Computed values

Task: estimate the DFT-PBE result for Ba$_{4}$O$_{15}$PbTi$_{5}$ (P4/mmm) (-1.5% uniaxial strain along [110]).
Answer: volume per atom 13 Å3/atom

Q: What does rev-vdW-DF2 give for an ultrathin sheet of Hf$_{2}$S$_{6}$Zr (+2% biaxial strain in its plane)?
A: The hole effective mass (harmonic mean over directions) is 0.264 m_e.

Q: What does PET-OMat-S (machine-learned potential) give for trirutile zinc tantalate?
A: The c$_{44}$ is 69.32 GPa, the VRH Poisson's ratio is 0.308, the polycrystalline longitudinal sound velocity is 5.963 km s⁻¹, the transverse acoustic velocity v$_{T}$ in polycrystalline form is 3.142 km s⁻¹ and the Debye temperature from elastic constants is 458.5 K.

Q: What does DFT-PBEsol give for Co$_{2}$GeSi (P2$_{1}$)?
A: The volume per atom is 11 Å3/atom.

Q: What does DFT-PBE give for an ultrathin sheet of HfTe$_{4}$W?
A: The mean NN distance is 2.788 Å, the vertical height h between the lowest and highest atoms is 3.850 Å, the cell parameter a is 3.690 Å, the unit-cell parameter b is 6.443 Å and the average Hf-site bond length (6 nearest neighbors) is 2.879 Å.

Task: estimate the r2SCAN+D3(BJ) result for NbSe$_{8}$Zr$_{3}$ (Pmm2) (remark: doubtful: the average over energy may be far from the value at the Fermi level itself, and can even change the other way).
Answer: N(E) within ~0.4 eV of E$_{F}$ 0.391 states/eV per atom

Task: estimate the MACE-MPA-0 (machine-learned potential) result for SmNiFeIn2 (I-4m2, tetragonal) (remark: doubtful: it relaxed to a cell whose proportions differ from the given one's by over 8%; without LO-TO splitting).
Answer: highest Γ-point phonon frequency 201 cm⁻¹

Task: estimate the DFT-PBE result for CrNbO$_{10}$Se$_{2}$ (P4) (on the lattice of CrNbS2O10).
Answer: N(E) within ~0.4 eV of E$_{F}$ 0.202 states/eV per atom, degree of spin polarisation around E$_{F}$ 23.47 % and highest spin moment of any atom 1.961 μB

Task: estimate the DFT-r2SCAN result for AlGaInP$_{3}$ (P3m1) (+2% biaxial strain in the (0001) plane).
Answer: strain energy E$_{s}$ 9.343 meV per atom and ⟨σ$_{∥}$⟩ (tension positive) 3.280 GPa

Q: What does TPSS give for Hf3NbN4 (Pm-3m)?
A: The N(E) within ~0.2 eV of E$_{F}$ is 0.398 states/eV per atom.

Q: What does DFT-PBE give for RhCo3 (Cmmm)?
A: The longest center-to-vertex distance in the Co coordination polyhedron is 2.585 Å.

Q: What does MACE-MPA-0 (machine-learned potential) give for Ba$_{2}$HgO$_{3}$ (C2/c)?
A: The shear modulus (VRH average) is 20.87 GPa, the Hill Young's modulus E$_{H}$ is 55.42 GPa, the VRH Poisson's ratio is 0.328, the polycrystalline longitudinal sound velocity is 3.429 km s⁻¹, the transverse acoustic velocity v$_{T}$ in polycrystalline form is 1.735 km s⁻¹ and the Debye temperature from elastic constants is 210.2 K.

Task: estimate the PET-OMat-S (machine-learned potential) result for B$_{4}$CoFe$_{2}$Pd (Pm).
Answer: lowest zone-center optical phonon frequency (negative if imaginary) 145.7 cm⁻¹

Q: What does DFT-PBE give for ruthenium(III) oxide (C2/c)?
A: The volume per atom is 11 Å3/atom.

Q: What does DFT (LDA) give for an ultrathin sheet of S$_{8}$Sn$_{3}$Zr (-1.2% biaxial strain in its plane)?
A: The VBM depth below vacuum is 6.7 eV.

Q: What does DFT-r2SCAN give for KNbO$_{6}$SrZr (P4/nmm) (+1.5% biaxial strain in the (001) plane) (remark: doubtful)?
A: The hole effective mass (harmonic mean over directions) is 1.645 m_e.